Formula  Space group  System  Functional  Remark  Result
ScOF  Pmmn  -  r²SCAN+D4  -  theoretical band gap 5.10 eV
BaRhGe  P4/nmm  -  r2SCAN  -  density 5.87 g/cm³; cohesive energy 4.55 eV/atom
Rh₂BeH₂  P4/mmm  -  r2SCAN  -  net magnetic moment 0.00 μB per atom
LiInTe₂ (lithium indium telluride)  P4̄m2  -  r²SCAN+rVV10  -  volume 32.5 Å³ per atom
Li₃VO₄ (lithium orthovanadate)  P4̄3m  -  r2SCAN  -  density 2.70 g/cm³; energy above competing phases 25 meV/atom; cohesive energy 5.12 eV/atom
LiN  Immm  -  r²SCAN+rVV10  the magnetic order is undecided  largest atomic moment 0.11 μB; magnetisation 0.16 T; size of the spin polarisation at Fermi level 11 %; lead of parallel spins over the best other order 3 meV per magnetic atom
Ca₃Y₅Cu₂Zn₂  P4/mmm  element: Ca  PBEsol, harmonic  -  lowest optical phonon at Γ (negative if imaginary) by PBEsol 29 cm⁻¹; highest phonon at Γ without the LO shift by PBEsol 168 cm⁻¹; lowest phonon among the waves that double the cell (negative if imaginary) by PBEsol 12 cm⁻¹; most imaginary phonon (negative, or 0 if there is none) by PBEsol 0 cm⁻¹; top of the phonon spectrum by PBEsol 204 cm⁻¹; mean phonon frequency by PBEsol 113 cm⁻¹
HgMoO4  C2/c  -  r²SCAN+D4  -  formation energy -1.61 eV per atom